Task: estimate the r2SCAN+rVV10 result for GdSbBr₆ (space group No. 5).
Answer: layer exfoliation energy 10.6 meV/Å^2, energy per atom required to isolate a layer from the bulk 58 meV/atom and monolayer ionization potential 7.02 eV

Task: estimate the r2SCAN+rVV10 result for La₂Rh (space group No. 164).
Answer: layer exfoliation energy 55.0 meV/Å^2, energy per atom required to isolate a layer from the bulk 274 meV/atom, exfoliation energy from a more stable stacking 60.8 meV/Å^2, single-layer electronic density of states at the Fermi energy 0.86 per eV per atom and monolayer WF 2.75 eV

Q: What does r2SCAN+rVV10 give for GdH2Cl (space group R-3m)?
A: The layer exfoliation energy is 14.2 meV/Å^2, the energy per atom required to isolate a layer from the bulk is 21 meV/atom, the monolayer ionization potential is 5.80 eV and the 1L electron affinity is 3.94 eV.

Task: estimate the r2SCAN+rVV10 result for ZrTe₅ (zirconium pentatelluride) (space group No. 63).
Answer: layer exfoliation energy 16.5 meV/Å^2, energy per atom required to isolate a layer from the bulk 76 meV/atom, monolayer WF 4.48 eV, layer height h from lowest to highest nucleus 5.36 Å and interlayer distance in the bulk crystal 7.40 Å

Task: estimate the r2SCAN+rVV10 result for Ni2SbTe2 (space group P63/mmc).
Answer: layer exfoliation energy 28.1 meV/Å^2, energy per atom required to isolate a layer from the bulk 74 meV/atom, single-layer electronic density of states at the Fermi energy 0.41 per eV per atom, monolayer WF 4.85 eV and layer height h from lowest to highest nucleus 5.14 Å

Q: What does r2SCAN+rVV10 give for SnI₂ (tin(II) iodide) (space group No. 186)?
A: The layer exfoliation energy is 12.1 meV/Å^2, the energy per atom required to isolate a layer from the bulk is 70 meV/atom and the monolayer ionization potential is 6.02 eV.

Task: estimate the r2SCAN+rVV10 result for Bi (bismuth) (space group No. 139).
Answer: layer exfoliation energy 37.7 meV/Å^2, energy per atom required to isolate a layer from the bulk 200 meV/atom, single-layer electronic density of states at the Fermi energy 0.37 per eV per atom, monolayer WF 3.78 eV and layer height h from lowest to highest nucleus 2.96 Å

Task: estimate the r2SCAN+rVV10 result for C₅H₈LiNO₄ (space group No. 1).
Answer: layer exfoliation energy 29.9 meV/Å^2, energy per atom required to isolate a layer from the bulk 32 meV/atom, monolayer ionization potential 5.95 eV, 1L electron affinity 0.71 eV and layer height h from lowest to highest nucleus 6.49 Å